Crystal  Case  Theory  Remark  Removal energy (at the easiest site found, with any ligands taken from the surface) [eV]
H-passivated Si(111) (one H per top Si atom) in which 7.8 H/nm² have been swapped for Cl  removal of one surface atom as SiCl(g), 1.15 nm² slab cell  HSE06//r2SCAN+rVV10  not checked against measurements; an upper bound  6.06